Simulation summary

crystal	space group	system	functional	result
Ho1 Rb1 Se2	R-3m	(10-11) slab, half a layer of Rb termination above Se	r2SCAN+rVV10	perpendicular relaxation of the outermost rubidium atoms away from the slab's central plane 0.24 Å
Ge6 La4 Mg7	C2/m	(0 0 1) slab, half a layer of Mg termination above LaMg	DFT-r2SCAN	perpendicular relaxation of the outermost magnesium atoms away from the slab's central plane -0.39 Å
In2Se3	Cc	(010) surface, ending in In over Se	r2SCAN+rVV10	perpendicular relaxation of the outermost indium atoms away from the slab's central plane -1.63 Å
YAuSi	P63/mmc	(0001) surface, ending in half a plane of Y over AuSi	DFT-r2SCAN	perpendicular relaxation of the outermost yttrium atoms away from the slab's central plane -0.42 Å
K2FeP2O7	P-421m	(100) surface, ending in O over K	r2SCAN+U	perpendicular relaxation of the outermost oxygen atoms away from the slab's central plane -0.09 Å
Co4 Ni1	I4/m	(1 0 1) slab, Co termination above Co and Ni	DFT-r2SCAN	perpendicular relaxation of the outermost cobalt atoms away from the slab's central plane -0.17 Å
erbium trihydroxide	P6_3/m	(10-10) slab, O termination above 2 H	DFT-r2SCAN	perpendicular relaxation of the outermost oxygen atoms away from the slab's central plane -0.01 Å
Ba6 F26 Mg7	Immm	(1 2 3) slab, F termination above 2 F, F, 2 F, MgF5, Mg and Ba3Mg2F2	DFT-r2SCAN	perpendicular relaxation of the outermost fluorine atoms away from the slab's central plane -0.33 Å